{"compound": "Hf2CSi", "space_group": "Imm2", "system": "(100) surface, 4.6 Å film", "method": "PBEsol", "surface energy γ [J/m^2]": 2.06}
{"compound": "MoPt2-type Pt₂V", "system": "(001) surface plane, 16.9 Å film", "method": "PBEsol", "remark": "doubtful: it includes the strain energy of another functional's geometry", "surface energy γ [J/m^2]": 2.68}
{"compound": "hexagonal Mo₃NaSe₃", "space_group": "P6₃/m", "system": "(0001) surface plane, 6.8 Å film", "method": "SevenNet-0+D3(BJ) (machine-learned potential)", "surface energy γ [J/m^2]": 1.16}
{"compound": "monoclinic Te₄TiZn", "space_group": "P2/m", "system": "(100) surface plane, 17.7 Å film", "method": "PBEsol", "surface energy γ [J/m^2]": 0.07}
{"compound": "orthorhombic Pd₃Rb₂Se₄", "space_group": "Fddd", "system": "(010) surface plane, 8.3 Å film", "method": "PET-OMAD-S+D3(BJ) (machine-learned potential)", "surface energy γ [J/m^2]": 1.08}
{"compound": "tetragonal AlGa₄P₅", "space_group": "I4̄", "system": "(100) surface plane, 8.7 Å film", "method": "PBE+D3", "remark": "doubtful: it includes the strain energy of another functional's geometry", "surface energy γ [J/m^2]": 1.30}
{"compound": "Pb2SeTe", "space_group": "R-3m", "system": "(11-20) surface, 4.5 Å film", "method": "PBEsol", "surface energy γ [J/m^2]": 0.28}
{"compound": "monoclinic AsGaInP", "space_group": "Pm", "system": "(010) surface plane, 18.3 Å film", "method": "WC", "remark": "doubtful: it includes the strain energy of another functional's geometry", "surface energy γ [J/m^2]": 0.63}
{"compound": "YTeF", "space_group": "P4/nmm", "system": "(100) surface, 6.1 Å film", "method": "PBE", "surface energy γ [J/m^2]": 0.55}
{"compound": "cubic Fe", "space_group": "Fm3̄m", "system": "(110) surface plane, 10.8 Å film", "method": "r2SCAN+rVV10", "remark": "doubtful: it includes the strain energy of another functional's geometry", "surface energy γ [J/m^2]": 3.78, "measured": "Fe (δ, Im-3m): mean surface energy = 1.91 J/m² (at melting point, in argon, zero creep)"}
{"compound": "orthorhombic AsB₃N₂", "space_group": "Imm2", "system": "(100) surface plane, 8.6 Å film", "method": "BLYP", "remark": "doubtful: it includes the strain energy of another functional's geometry", "surface energy γ [J/m^2]": -0.30}
{"compound": "hexagonal NV", "space_group": "P6₃mc", "system": "(112̄0) surface plane, 8.9 Å film", "method": "PET-OMat-S (machine-learned potential)", "surface energy γ [J/m^2]": 1.22}
{"compound": "orthorhombic BaF₄Zn", "space_group": "Cmc2₁", "system": "(110) surface plane, 4.0 Å film", "method": "PBEsol", "surface energy γ [J/m^2]": 0.45}
{"compound": "zinc-blende HgSe", "space_group": "F-43m", "system": "(110) surface, 11.1 Å film", "method": "SevenNet-l3i5 (machine-learned potential)", "surface energy γ [J/m^2]": 0.13}
{"compound": "ThCr2Si2-type As₂BaPd₂", "space_group": "I4/mmm", "system": "(100) surface plane, 4.5 Å film", "method": "LDA", "remark": "doubtful: it includes the strain energy of another functional's geometry", "surface energy γ [J/m^2]": 0.91}
{"compound": "orthorhombic Si₂VZr", "space_group": "Pmn2₁", "system": "(100) surface plane, 5.5 Å film", "method": "LDA", "surface energy γ [J/m^2]": 2.15}